wurtzite CdSe (P63mc) with Cl on 2.78% of the Se sites (4.9×10²⁰ cm⁻³), periodic array of neutral dopants, at the undoped r2SCAN+rVV10 lattice, no spin-orbit coupling by HSE06 on r²SCAN geometries (remark: this method missed its lab check) => Burstein–Moss shift ΔEBM (undoped host, rigid bands, same electron concentration) 1.262 eV, m*_opt (undoped host, rigid bands, same electron concentration) 0.315 m_0, unscreened plasma energy of the undoped host in the rigid-band approximation at the same electron concentration 1.46 eV